## PtSi/Si(111) stack, with segregated C
r²SCAN results
interface energy: 0.90 J/m²

## Ni4B3/β-Ga2O3(001) stack
r²SCAN results
interface energy: 1.53 J/m²

## Pt3Sn/GaN(000-1) stack
r²SCAN results
interface energy: 0.61 J/m²

## PdCoO2/diamond(110) stack
r²SCAN results
interface energy: 3.78 J/m²

## Pt2Si/Si(001) stack, with segregated In
r²SCAN results
interface energy: 0.65 J/m²

## PdSi on GaN(0001)
r²SCAN results
interface energy: 1.06 J/m²

## IrSi/InP(001) stack
r²SCAN results
interface energy: 1.18 J/m²

## TiSb/GaN(000-1) stack
r²SCAN results
interface energy: 0.40 J/m²

## TiAl2/H-terminated diamond(111) stack
r²SCAN results
interface energy: 0.82 J/m²

## C49-TiSi2 on CdSe(000-1)
r²SCAN results
interface energy: 0.08 J/m²

## PtGa2 on Ge(111)
r²SCAN results
interface energy: 0.51 J/m²

## NiSi2/F-terminated diamond(111) stack
r²SCAN results
interface energy: -4.60 J/m²